[AM05] Al2Ga2N3P (Cm, monoclinic) (remark: doubtful: it includes the strain energy of another functional's geometry): energy relative to the composition-weighted average of Ga4N3P and Al4N3P in their Cm forms = -30.14 meV atom⁻¹